{"compound": "CuScS2(11-20) on BAs(111)B", "method": "r²SCAN+rVV10", "interfacial work of separation [J/m^2]": 1.02, "shortest interfacial contact distance [Å]": 1.79, "interface dipole Δ [eV]": -0.112}
{"compound": "monolayer GaSe stacked on monolayer HfSe2", "method": "HSE06 with r²SCAN's spin-orbit shift", "calculated band gap of HfSe2 [eV]": 1.13, "calculated band gap of GaSe [eV]": 2.98}
{"compound": "BaMg2Sb2(0001)/SnO2(100)", "method": "r²SCAN+rVV10 with HSE06 band edges", "valence band discontinuity ΔE_v (positive if higher in BaMg2Sb2) [eV]": 3.24, "conduction band discontinuity ΔE_c (positive if higher in BaMg2Sb2) [eV]": 1.56}
{"compound": "P-31c Ti6O(0001) on Pm-3m Ni3Ge(111)", "method": "r²SCAN+rVV10", "interfacial work of separation [J/m^2]": 4.93, "shortest interfacial contact distance [Å]": 2.36, "ΔΦ (Ti6O relative to Ni3Ge) [eV]": -0.237}
{"compound": "ZrGeTe4(010)/Si(110), fit 4", "method": "r²SCAN+rVV10 with HSE06 band edges", "valence band discontinuity ΔE_v (positive if higher in ZrGeTe4) [eV]": 0.439, "conduction band discontinuity ΔE_c (positive if higher in ZrGeTe4) [eV]": -0.0384}
{"compound": "Fm-3m NaBr(100) on R-3m CuCrO2(1-102)", "method": "r²SCAN+rVV10", "interfacial work of separation [J/m^2]": 0.446, "shortest interfacial contact distance [Å]": 2.74, "interface dipole Δ [eV]": -0.486}
{"compound": "La4Ti3O12(10-14)/Cs2S(100)", "method": "r²SCAN+rVV10 with HSE06 band edges", "valence band discontinuity ΔE_v (positive if higher in La4Ti3O12) [eV]": -0.885, "conduction band discontinuity ΔE_c (positive if higher in La4Ti3O12) [eV]": 0.392}
{"compound": "Pd(111) on MgO2H2(0001)", "method": "r²SCAN+rVV10", "remark": "this method failed a lab check: work of separation", "interfacial work of separation [J/m^2]": 0.560}
{"compound": "F-43m GaP(110) on P3221 SiO2(10-10)", "method": "r²SCAN+rVV10", "shortest interfacial contact distance [Å]": 1.85, "interface dipole Δ [eV]": -2.24}
{"compound": "MnFe3Si4", "space_group": "R3", "method": "r²SCAN", "formation enthalpy [eV/atom]": -0.28}
{"compound": "Ir(111) in contact with YVO4(100)", "method": "r²SCAN+rVV10", "remark": "this method failed a lab check: a work of adhesion's change between two substrates", "interfacial work of separation [J/m^2]": 0.930, "work of adhesion W_ad (at most 2γ_metal) [J/m^2]": 0.932, "wetting angle [degrees]": 133}
{"compound": "Fm-3m CaTe(100) on I41/a BaAu2O4(112)", "method": "r²SCAN+rVV10", "interfacial work of separation [J/m^2]": 2.07, "shortest interfacial contact distance [Å]": 1.98, "interface dipole Δ [eV]": -0.681}
{"compound": "R32 Ni3S2(10-11) on I4/mmm Ba3In2O6(001)", "method": "r²SCAN+rVV10", "shortest interfacial contact distance [Å]": 1.98, "interface dipole Δ [eV]": 1.72}
{"compound": "ThTe(111) on hexagonal MoS2(0001)", "method": "r²SCAN+rVV10", "remark": "this method failed a lab check: work of separation", "interfacial work of separation [J/m^2]": 1.65}
{"compound": "PbSb2O6(10-11)/hexagonal CdS(10-10)", "method": "r²SCAN+rVV10 with HSE06 band edges", "valence band discontinuity ΔE_v (positive if higher in PbSb2O6) [eV]": -0.490, "conduction band discontinuity ΔE_c (positive if higher in PbSb2O6) [eV]": 0.533}
{"compound": "MnO(100)/cubic CuI(110), fit 2", "method": "r²SCAN+rVV10 with HSE06 band edges", "valence band discontinuity ΔE_v (positive if higher in MnO) [eV]": 0.631, "conduction band discontinuity ΔE_c (positive if higher in MnO) [eV]": 1.08}
{"compound": "monolayer BiOI stacked on monolayer GaTe", "method": "r²SCAN+rVV10", "E_b [meV/Å^2]": 11.4, "interlayer separation [Å]": 3.85, "interface dipole Δ [eV]": -0.0575}
{"compound": "TbMg(100) on a Cu2ZnGeSe4(001) substrate", "method": "r²SCAN+rVV10 with HSE06 band edges", "remark": "this method failed a lab check: a barrier's change between two metals on one substrate; 4f levels left out", "n-type Schottky barrier height [eV]": 0.105, "p-type Schottky barrier height [eV]": 0.690}
{"compound": "Ge(100) on Ba2BiSbO6(01-12)", "method": "r²SCAN+rVV10", "shortest interfacial contact distance [Å]": 1.83}
{"compound": "Pt(100) on La2Pd2O5(100), fit 2", "method": "r²SCAN+rVV10", "shortest interfacial contact distance [Å]": 2.02, "interface dipole Δ [eV]": 1.94}
{"compound": "TiAl(110) on SrMg2Sb2(0001)", "method": "r²SCAN+rVV10", "remark": "this method failed a lab check: work of separation", "interfacial work of separation [J/m^2]": 1.36}
{"compound": "Fm-3m Ag(111) on Fm-3m Pt(111)", "method": "r²SCAN+rVV10", "interfacial work of separation [J/m^2]": 3.07, "shortest interfacial contact distance [Å]": 2.65, "ΔΦ (Ag relative to Pt) [eV]": -1.34}
{"compound": "LaRh2(100) on a BaSrTi2O6(110) [perovskite (100)] substrate", "method": "r²SCAN+rVV10 with HSE06 band edges", "remark": "this method failed a lab check: a barrier's change between two metals on one substrate", "n-type Schottky barrier height [eV]": 0.173, "p-type Schottky barrier height [eV]": 3.13}
{"compound": "monolayer AlOCl stacked on monolayer WSi2N4", "method": "r²SCAN+rVV10 with HSE06 band edges", "conduction band discontinuity ΔE_c (positive if higher in AlOCl) [eV]": 1.52}
{"compound": "4H-SiC–a-Ta0.7Sc0.3O2.2 interface", "method": "r²SCAN", "remark": "a learned potential made the glass", "insulator density [g/cc]": 6.11, "insulator's high-frequency relative permittivity ε_∞": 3.79}
{"compound": "Ru(10-10) on a GeSe(100) substrate", "method": "r²SCAN+rVV10 with HSE06 band edges", "remark": "this method failed a lab check: a barrier's change between two metals on one substrate", "n-type Schottky barrier height [eV]": 0.355, "p-type Schottky barrier height [eV]": 0.977}
{"compound": "hexagonal Co(0001) on an AlP(111)B substrate, fit 2", "method": "r²SCAN+rVV10 with HSE06 band edges", "remark": "this method failed a lab check: a barrier's change between two metals on one substrate", "n-type Schottky barrier height [eV]": 0.899, "p-type Schottky barrier height [eV]": 1.37}
{"compound": "ML WSi2N4 contacted by W(110)", "method": "r²SCAN+rVV10 with HSE06 band edges", "remark": "this method failed a lab check: a barrier's change between two contacts, against spectra", "n-type Schottky barrier height [eV]": 1.07, "p-type Schottky barrier height [eV]": 1.63}
{"compound": "Fm-3m BaSe(100) on Fd-3m Si(111)", "method": "r²SCAN+rVV10 with HSE06 band edges", "valence band discontinuity ΔE_v (positive if higher in BaSe) [eV]": -1.66, "conduction band discontinuity ΔE_c (positive if higher in BaSe) [eV]": -0.108}
{"compound": "P63/mmc SrIn2P2(10-12) on P4mm BaTiO3(100), fit 2", "method": "r²SCAN+rVV10 with HSE06 band edges", "valence band discontinuity ΔE_v (positive if higher in SrIn2P2) [eV]": 3.25, "conduction band discontinuity ΔE_c (positive if higher in SrIn2P2) [eV]": 0.970}
{"compound": "ScTi3N4", "space_group": "Cmmm", "method": "r²SCAN", "cell volume per atom [Å³ per atom]": 9.9}
{"compound": "RbLaO2(10-14)/CuGaSe2(110)", "method": "r²SCAN+rVV10 with HSE06 band edges", "valence band discontinuity ΔE_v (positive if higher in RbLaO2) [eV]": -1.12, "conduction band discontinuity ΔE_c (positive if higher in RbLaO2) [eV]": 2.26}